Calculated properties

clean Cu(111) surface, reaction Ru(C6H6)(chd) → C12H13Ru* + H* (by C-H scission; Ru(C6H6)(chd) = (benzene)(1,3-cyclohexadiene)ruthenium) at a full inhibitor layer of aniline (bound by aniline → C6H6N* + ½ H2; 5.4 per nm²), 1.48 nm² cell by r²SCAN+rVV10 (remark: not checked against measurements; a surface atom is drawn up, over an unknown barrier; from a constrained structure, not a true saddle) → ΔE<sub>TS</sub> (vs. separated reactants) 3.04 eV, activation barrier from the adsorbed state 3.52 eV, transition-state energy difference between the inhibited and uninhibited surfaces (inhibited − uninhibited, each at its best site) 3.06 eV
clean Ru(0001) surface, reaction [C6H5FN]* + Ru(tmm)(CO)3 → [C6H5FN]Ru(tmm)(CO)2* + CO (Ru(tmm)(CO)3 = tricarbonyl(trimethylenemethane)ruthenium) at a full inhibitor layer of FC6H4NH2 (bound by FC6H4NH2 → C6H5NF* + ½ H2; 2.5 per nm²), 1.57 nm² cell by optB88-vdW//r²SCAN+rVV10 (remark: not checked against measurements; an unconfirmed saddle) → ΔE<sub>TS</sub> (vs. separated reactants) 0.69 eV, activation barrier from the adsorbed state 1.48 eV
a-HfO<sub>2</sub> (6.7 OH/nm²), reaction O-H* + ZrCl4 → O-ZrCl3* + HCl at a full inhibitor layer of (dimethylamino)trimethylsilane (bound by SiMe3(NMe2) + H* → SiC3H9* + C2H7N; 2.5 per nm²), less one molecule per cell,, 1.19 nm² cell by optB88-vdW//r²SCAN+rVV10 (remark: not checked against measurements; one patch of a glass that a learned potential made) → ΔE<sub>TS</sub> (vs. separated reactants) -1.31 eV, activation barrier from the adsorbed state 0.79 eV, transition-state energy difference between the inhibited and uninhibited surfaces (inhibited − uninhibited, each at its best site) 0.16 eV, reaction energy before product desorption, relative to the separated reactants -1.68 eV, E(separated products) − E(separated reactants) -1.37 eV
bare TiN(100), reaction MoO2Cl2 → MoO2Cl* + Cl* at a full inhibitor layer of iodoethane (bound by EtI → C2H5* + I*; 1.7 per nm²), 1.78 nm² cell by optB88-vdW//r²SCAN+rVV10 (remark: not checked against measurements) → ΔE<sub>TS</sub> (vs. separated reactants) -2.89 eV, activation barrier from the adsorbed state 0.45 eV, transition-state energy difference between the inhibited and uninhibited surfaces (inhibited − uninhibited, each at its best site) 0.59 eV, reaction energy before product desorption, relative to the separated reactants -3.14 eV
clean W(110) surface, reaction Hf(MeCp)2Me2 → Hf(MeCp)Me2* + MeCp* (Hf(MeCp)2Me2 = dimethylbis(methylcyclopentadienyl)hafnium) at a full inhibitor layer of butanethiol (bound by BuSH → C4H9S* + ½ H2; 6.1 per nm²), less one molecule per cell,, 1.48 nm² cell by r²SCAN+rVV10 (remark: not checked against measurements; from a constrained structure, not a true saddle; the inhibitors move aside, over an unknown barrier; the reference layer relaxed to a lower form) → ΔE<sub>TS</sub> (vs. separated reactants) 5.86 eV, activation barrier from the adsorbed state 6.51 eV
a-SiO<sub>2</sub> (4.1 OH/nm²), reaction O-H* + Ru(EtCp)2 → O-Ru(EtCp)* + EtCpH (Ru(EtCp)2 = bis(ethylcyclopentadienyl)ruthenium) at a full inhibitor layer of (dimethylamino)dimethyl(octyl)silane (bound by SiMe2(nOct)(NMe2) + H* → SiC10H23* + C2H7N; 2.8 per nm²), 1.45 nm² cell by ωB97M-V//r²SCAN+rVV10 (remark: not checked against measurements; from a constrained structure, not a true saddle; one patch of a glass that a learned potential made; the slab has a lower form) → ΔE<sub>TS</sub> (vs. separated reactants) 6.50 eV, activation barrier from the adsorbed state 7.76 eV